Within r2SCAN+U, Ti3CoBa8Si8O32 (space group #75) is found to have a volume of 14.7 Å³/atom. Within r2SCAN+U+rVV10, NiTcCl6 (space group P-31m) is found to have a volume of 23.7 Å³/atom. Pd8V2Hf (space group #12) was studied in DFT (r2SCAN), where its volume equals 15.2 Å³/atom. Within DFT (r2SCAN), In4ScY5 (space group #123) is found to have a volume of 27.1 Å³/atom. Within DFT (r2SCAN), EuScGe (space group I4/mmm) is found to have a volume of 25.6 Å³/atom. C30H26Cu3N4O10 (space group #2) was studied in r2SCAN+rVV10, where its volume equals 9.5 Å³/atom. Within DFT (r2SCAN), RbLaC2O6 (space group #15) is found to have a volume of 15.0 Å³/atom. Within DFT (r2SCAN), FeTiB3 (space group #63) is found to have a volume of 8.4 Å³/atom. Bi2NiHf6 (space group #189) was studied in DFT (r2SCAN), where its volume equals 21.3 Å³/atom. In2NiBiO6 (space group #146) was studied in r2SCAN+U, where its volume equals 12.7 Å³/atom. AuSnAsTe3 (space group P21/m) was studied in r2SCAN+rVV10, where its volume equals 27.9 Å³/atom. Within DFT (r2SCAN), Ra2LaAmO6 (space group I4/m) is found to have a volume of 17.9 Å³/atom.